Simulation summary

We ran PBEsol on HSE06 geometries on the V_Mg defect in rock-salt magnesium oxide (charge +1, spin 3/2, about C2v symmetry, nucleus: Mg with 6 O at 2.01 to 2.23 Å, 2.23 Å from the atom with the most spin, mean of 3 alike) (remark: HSE06, which gave the structure, may spread the hole too far) and found that its e²qQ/h for ²⁵Mg is 2.48 MHz and its atomic spin population (Voronoi partitioning) is 0.005 electrons.
We ran LDA on wz-AlN containing Mg and Hf at overall cation-site fractions of 12.5% and 12.5%, with both dopants limited to every other (0001) cation layer (fully relaxed Al₃₆Mg₆Hf₆N₄₈ supercell, single-domain) (remark: not checked against measurements) and found that its piezoelectric constant e33 is 1.92 C/m2, its piezoelectric constant e31 is -0.65 C/m2, its piezoelectric constant e15 is -0.39 C/m2 and its effective thin-film piezoelectric coefficient e31,f is -1.51 C/m2.
When the gas-phase ion-pair formation e⁻ + AlH2(NEtMe) → AlH(NEtMe)⁺ + H⁻ + e⁻ is calculated with ωB97M-V//ωB97X-D3(BJ) (remark: not checked against measurements), the thermodynamic threshold (T = 0 K) is 9.04 eV.
When the reaction Si2Cl6* → 2 SiCl3* on Si-terminated C49-TiSi2(021) (axes a < c < b) is calculated with harmonic transition-state theory on RPBE//rev-vdW-DF2 (remark: only an estimate, as no saddle converged; further bonds break past the saddle), the log₁₀(k_−1/s⁻¹), reverse step, per site with θ = 1 for each reacting adsorbate, T = 300 °C is -5.7 and the common logarithm of the reaction probability per molecule striking the surface from the gas at 300 °C is -20.7.
When the reaction Si-C + HF → Si-F + H-C of one molecule with one Si-C bond in amorphous SiOCN (hydrogen content 11 at.%, cell composition Si₄₀O₄₀N₁₈C₁₀H₁₄) (at one 1.86 Å bond picked as typical, with the attacked Si bonded to 2 O, 1 N and 1 C, and the leaving C to 2 H and 2 Si at angles of 109°, 110° and 112° to the bond, with the molecule beside it, before it reacts) is calculated with r2SCAN+rVV10 (remark: the glass is a bond-switching model), the Bader atomic charge Q of the attacked silicon centre is 3.12 e, the leaving C Bader charge is -1.48 e, the Bader charge on the F atom of the molecule is -0.78 e and the Bader charge of the transferred hydrogen is 0.75 e.
We ran HSE06 ΔSCF on r2SCAN+rVV10 geometries on a surface Si atom (bonded to H and 3 Si; 0.3 Å below the adsorbate-free surface's top heavy atom) beside reacted trisilylamine (split into H8NSi3 (on Si) and H (on Si)) on Si(100)-p(2×2) (clean, buckled dimers) (surface concentration Γ = 0.85 nm⁻²) (remark: its lab check passed, but had no case like this; other products may be lower) and found that its binding energy Eb of the silicon 2p3/2 level with respect to the vacuum level of the surface without adsorbates (calibrated to one measured line) is 104.41 eV and its Si 2p3/2 binding energy shift relative to the substrate peak is 0.12 eV.
When N on O's site in amorphous In-Ga-Zn oxide (In:Ga:Zn = 2:1:2) (at an O site originally bonded to Zn at 1.97 Å, In at 2.04 Å, In at 2.09 Å) is calculated with HSE06 (relaxed in HSE06) (remark: a learned potential made the glass; not checked against measurements, and a related check on crystals missed; one site in one model), the effective U parameter (correlation energy) is 0.68 eV.
We ran LAK on rock-salt lutetium monosulfide (r2SCAN lattice parameters and atomic positions) and found that its ρλ at constant λ is 9.36 ×10⁻¹⁶ Ω m².
We ran RPBE//rev-vdW-DF2 on the dissociation step N₂(a) → 2 N(a) over Ir(111) with an adlayer of 3.9 NH per nm² (1.03 nm² surface supercell) (remark: the layer rearranges into a lower form than its reference; the barrier may be far too high, as the path may not begin at the reactant's lowest pose; counts from the reactant's rearranged layer; the top may be too high, as its layer is in a higher form than the reactant's; the search may have missed a lower arrangement of the layer) and found that its barrier height from the adsorbed reactant to the transition state is 3.22 eV and its reverse barrier referenced to the products adsorbed separately is 2.41 eV.
When Ta(NMe2)5 adsorbed on α-cristobalite SiO2(101) with 4.9 Si-CH3 per nm² (associative (non-dissociative) adsorption at 0.61 nm⁻²) is calculated with r2SCAN+rVV10, the net atoms-in-molecules (Bader) charge on the adsorbate is 0.00 e and the adsorption-induced change in vacuum level, ΔE_vac is 0.08 eV.
We ran a collision-limit estimate on PBE0-D3(BJ) on the gas-phase reaction W(NtBu)2(OtBu)2 → W(NtBu)2(OtBu) + OtBu (remark: not checked against measurements) and found that its upper limit of log10 k∞ (k∞ in s⁻¹) at 200 °C is -25.0, its upper limit of log10 k∞ (k∞ in s⁻¹) at 300 °C is -16.8 and its upper limit of log10 k∞ (k∞ in s⁻¹) at 400 °C is -11.1.
We ran ωB97M-V/C-PCM//B3LYP-D4 on the hydrolysis of the B–F bond in [B(OH)F₂–F]⁻ by H2O in aqueous solution (3 further explicit waters, in pure water, dissociative path) (remark: this method missed its lab check; no saddle was found, so a constrained structure stands in for it; in ωB97M-V/SMD it lies below a neighboring minimum, so is no barrier from that side) and found that its Gibbs energy change from the separated reactants to transition state 2 (formation of the B–O bond accompanied by hydrogen transfer) at 25 °C is 82.0 kJ mol⁻¹.
We ran PBEsol on HSE06 geometries on the Fe_Ti defect in anatase (titanium dioxide) (charge +1, spin 3/2, about D2d symmetry, nucleus: Ti with 6 O at 1.88 to 2.01 Å, 3.04 Å from the atom with the most spin, mean of 4 alike) (remark: not checked against measurements; a lower, rearranged state exists) and found that its ⁴⁷Ti quadrupolar coupling constant is 7.38 MHz.
When the Cd_Hf defect in monoclinic hafnium oxide (charge -2, atom: O with 2 Hf at 1.97 to 2.05 Å and 1 Cd at 2.19 Å, 2.2 Å from the defect) is calculated with r2SCAN ΔSCF (remark: such values missed their lab check), the ΔEB(O 1s) relative to the same site in the perfect lattice is -0.98 eV, the O 1s XPS chemical shift vs. the mean of all oxygen sites in the defect-free crystal is -1.23 eV, the initial-state contribution to the O 1s core-level shift relative to the same site in the perfect crystal is -0.89 eV and the screening contribution to the O 1s binding-energy shift with respect to the corresponding site in the pristine crystal is -0.09 eV.
We ran CCSD(T)//ωB97X-D3(BJ) on the gas-phase dissociative ionization e⁻ + GeEtCl2 → GeEtCl + Cl⁺ + 2 e⁻ (remark: not checked against measurements) and found that its thermodynamic threshold (T = 0 K) is 15.53 eV.
When the reaction N-H* + Ru(tmm)(CO)3 → N-Ru(CO)3(tmm·H)* (Ru(tmm)(CO)3 = tricarbonyl(trimethylenemethane)ruthenium) at a full inhibitor layer of butanal (bound by butanal → C4H8O*; 0.9 per nm²) on a-Si₃N₄ slab terminated by NH₂ (4.3 nm⁻²) and NH (4.3 nm⁻²) (1.16 nm² surface unit cell) is calculated with r2SCAN+rVV10 (remark: not checked against measurements; from a constrained structure, not a true saddle; its edge-sharing tetrahedra may be unusually reactive; one patch of a glass that a learned potential made; the slab has a lower form; the true top may be higher), the TS energy relative to separated reactants is 0.22 eV, the activation energy Ea referenced to the adsorbed state is 0.98 eV and the ΔETS = ETS(with inhibitor) − ETS(without inhibitor), best site on each surface is -0.15 eV.
We ran r2SCAN on an O atom (bonded to 2 In and 2 Ga; 3.15 Å from the defect) at an O vacancy holding two H (charge 0; as two H on metals; the missing O was bonded to 2 In, 1 Ga and 1 Zn; nearest metals Ga at 2.1 Å, In at 2.2 Å, Zn at 2.3 Å, In at 2.5 Å and Zn at 3.2 Å) in amorphous InGaZnO4 (remark: such values missed their lab check; a learned potential made the glass) and found that its nuclear quadrupole coupling constant C_Q of ¹⁷O is 3.74 MHz and its electric field gradient asymmetry parameter is 0.40.
We ran CCSD(T)//ωB97X-D3(BJ) on gaseous TaOBr2 (name: dibromooxotantalum) (remark: not checked against measurements) and found that its vertical ionization potential is 8.87 eV, its first adiabatic ionization energy is 8.49 eV, its vertical electron affinity (VEA) is 1.95 eV, its adiabatic electron affinity is 2.04 eV and its first VDE of the corresponding monoanion is 2.09 eV.
We ran PBE0-D3(BJ)/SMD//B3LYP-D4 on the aqueous Ge(OH)₃-SnH₃ + HF reaction (Ge–Sn cleavage, GeSn cluster model) (with 3 extra explicit water molecules and 1 M etchant, via an associative route) (remark: this method missed its lab check) and found that its G(reactant complex) − G(separated reactants) at 25 °C is 17.1 kJ mol⁻¹, its G(TS1) − G(separated reactants) for Ge–F formation at 25 °C is 58.0 kJ mol⁻¹, its G(first intermediate, adduct) − G(separated reactants) at 25 °C is 48.8 kJ mol⁻¹, its Gibbs free energy of the second intermediate (bond cleaved, new group on the central atom) relative to the separated reactants at 25 °C is 116.3 kJ mol⁻¹, its Gibbs energy ΔG of transition state 3 (hydrogen transfer step) with respect to infinitely separated reactants at 25 °C is 127.4 kJ mol⁻¹ and its G_rel of the product complex (25 °C, reference: infinitely separated reactants) is 42.2 kJ mol⁻¹.
We ran rev-vdW-DF2 on the reaction MoO(acac)2(OH)* → MoO(acac)2* + OH* on Mo(110) (acac: acetylacetonate) (remark: this method puts whole depositions too far uphill) and found that its ΔEr (each adsorbed species calculated separately) is -0.71 eV.
When an unsupported 0.93-nm-thick nanosheet with (111) faces, made of NiSi₂ (nickel disilicide) in Fm3̄m, #225 (9-atomic-layer slab, both surfaces Si-terminated, unrelaxed spacing of 0.78 Å to the subsurface Ni layer, T = 300 K, transport along [12̄1]) is calculated with RPBE on rescaled r2SCAN geometries (remark: not checked against measurements), the ballistic conductance per unit width at E − EF = -0.2 eV is 5.50 G₀/nm, the ballistic conductance per unit width at E − EF = -0.1 eV is 5.63 G₀/nm, the ballistic conductance per unit width at E − EF = +0.1 eV is 9.80 G₀/nm and the ballistic conductance per unit width at E − EF = +0.2 eV is 9.70 G₀/nm.
We ran r2SCAN on wurtzite Al0.75Sc0.25N with Ga on 33.3% of the cation sites (stress-free, one quasi-random Al20Ga16Sc12N48 cell, single domain) (remark: not checked against measurements) and found that its second-order elastic constant C11 is 317 GPa, its second-order elastic constant C12 is 141 GPa, its second-order elastic constant C13 is 122 GPa, its second-order elastic constant C33 is 266 GPa and its second-order elastic constant C44 is 94 GPa.
We ran rev-vdW-DF2 on one Mg atom on free-standing monolayer 1H-NbS2 with one S vacancy in the upper face (remark: the same calculation in r2SCAN+rVV10 missed its lab check; a site away from the opening is lower) and found that its adsorption energy at the most stable site, relative to the isolated atom (positive = bound) is 2.12 eV, its E_f at the lowest-energy site (μ_Mg = bulk Mg) is -0.75 eV and its energy of the lowest-energy site referenced to the adatom on the pristine sheet is 0.78 eV.
We ran rev-vdW-DF2 on Mg in place of one Ru atom in the top plane of the Ru(0001) surface and found that its height of the magnesium atom over the uppermost atoms of the pristine surface is 0.58 Å, its Δr(Mg) relative to the lattice site is 0.58 Å, its d_min(Mg–Ru) is 2.83 Å, its Mg Bader charge is 1.40 e and its maximal displacement magnitude among host atoms is 0.06 Å.
We ran PBEsol on the Σ3 (112)[11̄0] symmetric tilt CSL boundary in CsCl-type RhAl with Rh substituted by Cu (areal solute density 1/0.87 nm⁻²) (remark: not checked against measurements) and found that its minimum segregation energy over all sites, relative to a substitutional site in bulk RhAl (negative if bound) is -0.71 eV.
When Si–N bond scission in aqueous Si(NH₂)₃-N(CH₃)SiH₃, a molecular model of SiCN, by H2O with the aid of H₃PO₄ (with 3 extra explicit water molecules and 1 M etchant, via an associative route) is calculated with ωB97M-V/SMD//B3LYP-D4 (remark: this method missed its lab check; the change with temperature is unreliable; probably overstates the barrier, as another protonated group would leave first; rough, as its top isn't a saddle; B3LYP-D4 and ωB97M-V disagree, so the saddle may be misplaced; ωB97M-V's Si-N barriers are far below those from measured etch rates), the Gibbs free energy barrier at 80 °C (largest rise from the reactants or any preceding minimum) is 80.9 kJ mol⁻¹, the log10(k_Eyring/s⁻¹) per bond at 80 °C with 1 mol/L etchant is 0.9, the Gibbs free energy barrier at 160 °C (largest rise from the reactants or any preceding minimum) is 82.4 kJ mol⁻¹ and the log10(k_Eyring/s⁻¹) per bond at 160 °C with 1 mol/L etchant is 3.0.
When an O atom (bonded to 2 In and 1 Zn; 3.36 Å from the defect) at an O vacancy holding one H (charge -1; as H on metal; the missing O was bonded to 2 In and 2 Ga; nearest metals Ga at 2.0 Å, In at 2.1 Å, In at 2.2 Å, Ga at 2.2 Å and In at 3.5 Å) in In-Ga-Zn oxide (amorphous, 3:2:1 metal atomic ratio) is calculated with LAK on r2SCAN geometries (remark: such values missed their lab check; a learned potential made the glass; metals trap two of the electrons, and in HSE06 such forms are almost never as stable as charge +1), the nuclear quadrupole coupling constant C_Q of ¹⁷O is 4.48 MHz.
We ran r2SCAN+rVV10 on oxygen-deficient m-HfO₂, S.G. P21/c, 1.56% of the oxygen sublattice vacant without charge compensation (epitaxially matched to polar-phase (001) at 0% in-plane biaxial strain, oriented to minimize its own energy, Hf₃₂O₆₃ cell) and found that its mean Hf charge state from Bader partitioning, positive for electron loss is 2.68 e and its mean O charge state from Bader partitioning, positive for electron loss is -1.36 e.
When 1L-SnSe in the SnS-type phase (+4% armchair strain, transverse lattice parameter fixed, optimized from a polar starting geometry) is calculated with r2SCAN+rVV10 (remark: not checked against measurements), the 2D stress σ along the armchair direction (σ > 0 for tension) is 0.61 N/m and the σ_2D along the zigzag direction (tensile > 0) is 0.69 N/m.
We ran transition-state theory on r2SCAN+rVV10 (no better than guessing on published processes) on the initial uptake of BCl3 with no inhibitor on Si(110), with one H on each top Si atom versus amorphous SiO2 with 4.1 OH per nm² (precursor at 10 Pa) (remark: this method missed its lab check on sticking probabilities; first steps on ideal surfaces, not a film's selectivity; one patch of a glass that a learned potential made; the limits are for a further step that takes 1 s or no time; the slab has a lower form; this approach missed its lab check on selectivity) and found that its lower limit of log10 of the uptake rate on H-terminated Si(110) over that on SiO2 (400 °C) is -16.1, its lower limit of log10 of the uptake rate on H-terminated Si(110) over that on SiO2 (500 °C) is -14.0, its lower limit of log10 of the uptake rate on H-terminated Si(110) over that on SiO2 (600 °C) is -12.4, its upper limit of log10 of the uptake rate on H-terminated Si(110) over that on SiO2 (400 °C) is -9.7, its upper limit of log10 of the uptake rate on H-terminated Si(110) over that on SiO2 (500 °C) is -8.5 and its upper limit of log10 of the uptake rate on H-terminated Si(110) over that on SiO2 (600 °C) is -7.5.
When Mg substituting for Ni at the (112) antiphase boundary in NiAl (nickel monoaluminide) in Pm3̄m, #221 (R = 1/2[111̄]) is calculated with r2SCAN (remark: not checked against measurements), the ΔE_seg (site adjacent to the fault plane, nearest position, negative = segregation favored) is -0.961 eV.
We ran ωB97X-D3(BJ) on gaseous NbCl2 (name: niobium dichloride) and found that its charge on the Nb atom from Hirshfeld population analysis (HPA) is 0.48 e, its Hirshfeld net atomic charge on each chlorine is -0.24 e, its Hirshfeld spin population ρ_spin(Nb) is 2.93 and its Hirshfeld spin population ρ_spin of each Cl is 0.03.